First-principles data

Task: estimate the LAK ΔSCF on r2SCAN geometries result for an In atom (neighbours O at 2.07, 2.09, 2.09 and 2.12 Å; nearest metal In at 3.21 Å; 2.21 Å from the defect) at an O vacancy (charge +2; the missing O was bonded to 3 In; nearest metals In at 2.2 Å, In at 2.4 Å, In at 2.7 Å, Zn at 2.9 Å and In at 3.4 Å) in a-In-Zn-O (cation ratio In:Zn = 5:1) (remark: not checked against measurements; a learned potential made the glass; without the cell's charged background, about 0.2 eV higher per unit of positive charge).
Answer: In 3d XPS binding energy shift vs. the mean over In atoms in the defect-free film 0.74 eV

Q: What does r2SCAN ΔSCF give for an In atom (with a share of the trapped electrons; neighbours O at 2.17, 2.18, 2.23, 2.25 and 2.27 Å; nearest metal Ga at 2.70 Å; 4.92 Å from the defect) at an O vacancy holding one H (charge -1; as H on metal; the missing O was bonded to 1 In and 2 Ga; nearest metals Ga at 1.8 Å, In at 2.4 Å, Ga at 2.8 Å, In at 3.4 Å and Ga at 3.5 Å) in amorphous In-Ga-Zn oxide (In:Ga:Zn = 3:2:1) (remark: not checked against measurements; a learned potential made the glass; it may ionize in a larger cell; metals trap two of the electrons, and in HSE06 such forms are almost never as stable as charge +1; without the cell's charged background, about 0.2 eV higher per unit of positive charge)?
A: The In 3d XPS binding energy shift vs. the mean over In atoms in the defect-free film is -0.93 eV.

Task: estimate the LAK ΔSCF on r2SCAN geometries result for an In atom (neighbours O at 2.06, 2.11, 2.14, 2.15 and 2.19 Å; nearest metal Zn at 3.12 Å) in amorphous InGaZnO_x (In/Ga/Zn molar ratio 5/1/6) (defect-free, melt-quenched sample 5) (remark: not checked against measurements; a learned potential made the glass).
Answer: In 3d XPS binding energy shift vs. the mean over In atoms in the defect-free film -0.16 eV

Q: What does r2SCAN ΔSCF give for an In atom (with a share of the trapped electrons; neighbours O at 2.22, 2.31, 2.32 and 2.45 Å; nearest metal In at 2.84 Å; 3.53 Å from the defect) at interstitial H (charge -1; as a hydroxyl; nearest metals Zn at 2.7 Å, In at 2.7 Å, In at 3.1 Å, Zn at 3.2 Å and Ga at 3.3 Å) in amorphous In-Ga-Zn oxide (In:Ga:Zn = 1:4:1) (remark: not checked against measurements; a learned potential made the glass; metals trap two of the electrons, and in HSE06 such forms are almost never as stable as charge +1; without the cell's charged background, about 0.2 eV higher per unit of positive charge)?
A: The In 3d XPS binding energy shift vs. the mean over In atoms in the defect-free film is -0.10 eV.

Task: estimate the HSE06 ΔSCF on r2SCAN geometries result for an In atom (neighbours O at 2.01, 2.09, 2.10, 2.17 and 2.63 Å; nearest metal Ga at 3.07 Å) in a-In-Ga-O (cation ratio In:Ga = 2:1) (defect-free, melt-quenched sample 8) (remark: not checked against measurements; a learned potential made the glass).
Answer: In 3d XPS binding energy shift vs. the mean over In atoms in the defect-free film 0.59 eV

Q: What does LAK ΔSCF on r2SCAN geometries give for the nearest metal to an H on metal at an O vacancy holding one H (charge +1) in amorphous InGaZnO_x (In/Ga/Zn molar ratio 2/1/3) (remark: not checked against measurements; a learned potential made the glass; without the cell's charged background, about 0.2 eV higher per unit of positive charge; some sites include a lasting rearrangement of the glass)?
A: The average In 3d binding energy shift for 7 sites occupied by In, with respect to the In average in the defect-free film is 0.19 eV, the minimum In 3d core-level binding-energy shift over 7 In sites (relative to the In mean in the defect-free film) is -0.24 eV, the In 3d BE shift vs. the defect-free film's In mean (highest of 7 sites occupied by In) is 0.55 eV, the In 3d core-level binding energy shift relative to the In average in the defect-free film, averaged over the 4 sites bonded to 4 O and 1 H is 0.29 eV, the In 3d core-level binding energy shift relative to the In average in the defect-free film, averaged over the 3 sites bonded to 5 O and 1 H is 0.05 eV and the average Zn 2p binding energy shift for 10 sites occupied by Zn, with respect to the Zn average in the defect-free film is 0.29 eV.

Q: What does LAK ΔSCF on r2SCAN geometries give for an In atom (with a share of the trapped electrons; neighbours O at 2.08, 2.08, 2.19 and 2.25 Å; nearest metal In at 2.88 Å; 1.7 Å from the defect) at an O vacancy (charge 0; the missing O was bonded to 4 In; nearest metals In at 1.7 Å, In at 2.2 Å, In at 2.3 Å, In at 2.6 Å and In at 3.8 Å) in amorphous form of In2O3 (remark: not checked against measurements; a learned potential made the glass; it may ionize in a larger cell; includes a lasting rearrangement of the glass)?
A: The In 3d XPS binding energy shift vs. the mean over In atoms in the defect-free film is -0.56 eV.

Task: estimate the LAK ΔSCF on r2SCAN geometries result for an In atom (neighbours O at 2.13, 2.15, 2.16 and 2.17 Å; H at 1.86 Å; nearest metal In at 3.30 Å; 1.86 Å from the defect) at an O vacancy holding one H (charge -1; as H on metal; the missing O was bonded to 4 In; nearest metals In at 2.0 Å, In at 2.4 Å, Zn at 2.6 Å, In at 2.8 Å and In at 2.8 Å) in amorphous In-Ga-Zn oxide (In:Ga:Zn = 10:1:1) (remark: not checked against measurements; a learned potential made the glass; it may ionize in a larger cell; metals trap two of the electrons, and in HSE06 such forms are almost never as stable as charge +1; includes a lasting rearrangement of the glass; without the cell's charged background, about 0.2 eV higher per unit of positive charge).
Answer: In 3d XPS binding energy shift vs. the mean over In atoms in the defect-free film 0.38 eV

Q: What does PBEsol ΔSCF on r2SCAN geometries give for Te on As's site next to a vacancy of In in CuAu-I ordered InGaAs2 (P-4m2) (In and Ga in alternate (001) planes (the real alloy is mostly random), charge -2, atom: In with 3 As at 2.62 to 2.63 Å and 1 Te at 2.81 Å, 2.8 Å from the defect) (remark: such values missed their lab check, which had only other elements; one k-point can split like atoms by about 0.3 eV)?
A: The In 3d core-level binding energy shift from the defect-free crystal is -0.26 eV.

Task: estimate the LAK ΔSCF on r2SCAN geometries result for an In atom (neighbours O at 2.12, 2.13, 2.14, 2.22, 2.26 and 2.27 Å; nearest metal Zn at 2.98 Å; 3.53 Å from the defect) at an O vacancy (charge +2; the missing O was bonded to 2 Ga; nearest metals Ga at 1.6 Å, Ga at 2.7 Å, Zn at 2.8 Å, Ga at 3.1 Å and In at 3.5 Å) in amorphous InGaZnO_x (In/Ga/Zn molar ratio 1/3/2) (remark: not checked against measurements; a learned potential made the glass; includes a lasting rearrangement of the glass; without the cell's charged background, about 0.2 eV higher per unit of positive charge).
Answer: In 3d XPS binding energy shift vs. the mean over In atoms in the defect-free film -0.45 eV

Task: estimate the r2SCAN ΔSCF result for an In atom (with a share of the trapped electrons; neighbours O at 2.09, 2.14, 2.15 and 2.20 Å; nearest metal In at 2.77 Å; 5.42 Å from the defect) at interstitial H (charge -1; as a hydroxyl; nearest metals Ga at 2.5 Å, Ga at 2.5 Å, In at 2.6 Å, In at 2.7 Å and In at 2.8 Å) in amorphous InGaZnO_x (In/Ga/Zn molar ratio 4/1/1) (remark: not checked against measurements; a learned potential made the glass; the structure isn't a minimum in HSE06; metals trap two of the electrons, and in HSE06 such forms are almost never as stable as charge +1; without the cell's charged background, about 0.2 eV higher per unit of positive charge).
Answer: In 3d XPS binding energy shift vs. the mean over In atoms in the defect-free film -0.24 eV

Task: estimate the r2SCAN ΔSCF result for an In atom (with a share of the trapped electrons; neighbours O at 2.13, 2.15, 2.16 and 2.18 Å; nearest metal Ga at 2.55 Å; 2.09 Å from the defect) at an O vacancy (charge 0; the missing O was bonded to 2 In and 1 Ga; nearest metals Ga at 1.4 Å, In at 2.1 Å, In at 2.5 Å, Ga at 2.9 Å and Ga at 3.3 Å) in a-In-Ga-O (cation ratio In:Ga = 1:2) (remark: not checked against measurements; a learned potential made the glass).
Answer: In 3d XPS binding energy shift vs. the mean over In atoms in the defect-free film -0.78 eV